{"formula": "amorphous Ga-Zn-O with Ga:Zn = 1:5", "case": "O atom (bonded to 2 Ga and 1 Zn; 3.88 Å from the defect) at interstitial H (charge +1; as a hydroxyl; nearest metals Zn at 2.5 Å, Zn at 2.6 Å, Zn at 2.6 Å, Zn at 2.7 Å and Zn at 2.7 Å)", "xc": "r2SCAN meta-GGA", "remark": "such values missed their lab check; a learned potential made the glass; includes a lasting rearrangement of the glass", "¹⁷O quadrupolar coupling constant C_Q [MHz]": 6.02, "η_Q": 0.47}
{"formula": "amorphous In-Ga oxide (In:Ga = 2:1)", "case": "O atom (bonded to 2 In and 2 Ga at 1.99 to 2.20 Å), defect-free, quenched sample 4", "xc": "LAK on r²SCAN geometries", "remark": "such values missed their lab check; a learned potential made the glass", "¹⁷O quadrupolar coupling constant C_Q [MHz]": -2.59}
{"formula": "amorphous In-Zn-O with In:Zn = 2:1", "case": "O atom (bonded to 4 In; 3.40 Å from the defect) at an O vacancy holding one H (charge -1; as H on metal; the missing O was bonded to 3 In; nearest metals In at 1.7 Å, In at 2.3 Å, In at 2.5 Å, In at 3.0 Å and In at 3.0 Å)", "xc": "LAK on r²SCAN geometries", "remark": "such values missed their lab check; a learned potential made the glass; the structure isn't a minimum in HSE06; it may ionize in a larger cell; metals trap two of the electrons, and in HSE06 such forms are almost never as stable as charge +1", "¹⁷O quadrupolar coupling constant C_Q [MHz]": 2.34}
{"formula": "amorphous Ga-Zn-O with Ga:Zn = 1:1", "case": "O atom (bonded to 2 Ga and 1 Zn; 3.60 Å from the defect) at an O vacancy with one H 3.9 Å away (charge -1; as H on metal; the missing O was bonded to 3 Ga; the metals nearest to the vacant site are Ga at 1.3 Å, Ga at 1.5 Å, Zn at 1.8 Å, Zn at 3.2 Å and Zn at 3.3 Å)", "xc": "HSE06 on r²SCAN geometries", "remark": "such values missed their lab check; a learned potential made the glass; metals trap two of the electrons", "¹⁷O quadrupolar coupling constant C_Q [MHz]": 5.71}
{"formula": "amorphous In-Ga-O with In:Ga = 1:5", "case": "O atom (bonded to 3 Ga; to 2 Ga without the defect; 3.54 Å from the defect) at interstitial H (charge -1; as a hydroxyl; nearest metals Ga at 2.5 Å, Ga at 2.6 Å, Ga at 2.8 Å, Ga at 3.0 Å and Ga at 3.2 Å)", "xc": "LAK on r²SCAN geometries", "remark": "such values missed their lab check; a learned potential made the glass; metals trap two of the electrons, and in HSE06 such forms are almost never as stable as charge +1; includes a lasting rearrangement of the glass", "¹⁷O quadrupolar coupling constant C_Q [MHz]": 3.07}
{"formula": "amorphous In-Ga-O with In:Ga = 1:2", "case": "O atom (bonded to 4 Ga; 2.68 Å from the defect) at interstitial H (charge -1; as H on metal; nearest metals Ga at 1.6 Å, Ga at 1.8 Å, Ga at 2.9 Å, Ga at 3.1 Å and In at 3.2 Å)", "xc": "HSE06 on r²SCAN geometries", "remark": "such values missed their lab check; a learned potential made the glass; usually not the lowest form at this charge; includes a lasting rearrangement of the glass", "¹⁷O quadrupolar coupling constant C_Q [MHz]": -2.61}
{"formula": "amorphous In-Ga-Zn oxide (In:Ga:Zn = 2:1:3)", "case": "O atom (neighbours Zn at 2.00 Å (which has 4 O), Zn at 2.02 Å (4 O), Zn at 2.07 Å (4 O), In at 2.12 Å (4 O); 2.32 Å from the defect) at an O vacancy (charge +2; the missing O was bonded to 2 In and 1 Zn; nearest metals Zn at 2.1 Å, In at 2.4 Å, In at 2.8 Å, Zn at 3.1 Å and Zn at 3.1 Å)", "xc": "HSE06 on r²SCAN geometries", "remark": "such values missed their lab check; a learned potential made the glass; includes a lasting rearrangement of the glass", "¹⁷O quadrupolar coupling constant C_Q [MHz]": 1.15, "η_Q": 0.68}
{"formula": "amorphous InGaZnO_x (In/Ga/Zn molar ratio 1/4/1)", "case": "O atom (bonded to 1 In and 3 Ga; 3.70 Å from the defect) at interstitial H (charge -1; as H on metal; nearest metals Ga at 1.5 Å, Ga at 2.6 Å, Ga at 2.6 Å, In at 2.9 Å and Zn at 3.2 Å)", "xc": "r2SCAN meta-GGA", "remark": "such values missed their lab check; a learned potential made the glass; usually not the lowest form at this charge; includes a lasting rearrangement of the glass", "¹⁷O quadrupolar coupling constant C_Q [MHz]": -2.52, "η_Q": 0.53}